First-principles data

At the r2SCAN level, an O atom (bonded to 1 In and 2 Ga; 3.20 Å from the defect) at an O vacancy (charge +2; the missing O was bonded to 3 In; nearest metals In at 1.9 Å, In at 2.3 Å, In at 2.3 Å, Ga at 3.0 Å and Ga at 3.5 Å) in a-InGaZnO4 (cooling rate 3 K/ps) (remark: not checked against measurements; a learned potential made the glass; without the cell's charged background, about 0.2 eV higher per unit of positive charge; with the core hole its sign may differ) shows an O 1s BE shift (initial state only) vs. mean O BE of the defect-free film of 0.19 eV and a ΔEB(O 1s, initial state) with respect to the same site in the defect-free cell of 0.39 eV.